DFT results

SSe2TeW2 (Cm, #8) by r²SCAN+rVV10 -> formation energy -0.5 eV per atom
AlGa2InO6 (R-3, #148), +0.75% (0001) biaxial strain by MACE-MPA-0 (machine-learned potential) -> energy relative to the unstrained cell 1.699 meV/atom, mean in-plane stress, positive in tension 3.318 GPa
4H-GaSe, uniaxial [1-100] strain of -2% by rVV10 (remark: without LO-TO splitting) -> highest zone-center phonon frequency 291 cm⁻¹ [experiment: unstrained GaSe (ε, P-6m2): highest zone-centre phonon = 308 cm⁻¹ (298 K, A1' mode, Raman)]
Al2PbPtSr (I4mm, #107) by r²SCAN (remark: without LO-TO splitting) -> highest zone-center phonon frequency 299 cm⁻¹
AlGaMg6 (P4/mmm, #123) by r²SCAN -> lattice constant a 4.336 Å, lattice constant c 8.674 Å, density 2.470 g/cm³, mean distance to the nearest neighbour 3.059 Å
Cl6CsInKSc (R3, #146) by SCAN+rVV10 -> volume 31 Å³ per atom
CaAu4Sb2 (R-3m) by optB88-vdW -> theoretical band gap 0.0 eV
LiScRhSb (F-43m) by PET-OMAD-S (machine-learned potential) -> formation energy -0.9 eV per atom
Ni2ScZr (Amm2, #38) by HSEsol+SOC -> density of states within about 0.2 eV of the Fermi level 0.515 states/eV per atom, mean Fermi velocity 4.092 10⁵ m/s
BiO2Sb3Se4 (Cm, #8) by HSE06 (remark: doubtful: it includes the strain energy of another functional's geometry) -> energy of mixing from Bi2OSe2 and Sb2OSe2 in the Cmc21 structure 6.426 meV/atom
Ge3Pb4Sn (Cm, #8) by MACE-MPA-0 (machine-learned potential) (remark: doubtful: it relaxed to a cell whose proportions differ from the given one's by over 8%) -> volume 32 Å³ per atom
Se2TeY2 (P-3m1, #164) by PBEsol -> elastic Debye temperature 199.2 K
AgCuIn2S4 (I-4, #82) by LDA (remark: without LO-TO splitting) -> highest zone-center phonon frequency 329 cm⁻¹
ZnO (F-43m), +4.5% uniaxial strain along [001] by PBEsol -> energy relative to the unstrained cell 4.225 meV/atom, uniaxial stress, positive in tension 2.927 GPa
Al2SrTe4 (I422, #97), -1.5% (001) biaxial strain by r²SCAN-L -> theoretical smallest direct gap 1.788 eV
BiGeTe3 (R-3, #148), uniaxial [1-100] strain of +3% by rVV10 (remark: without LO-TO splitting) -> highest zone-center phonon frequency 264 cm⁻¹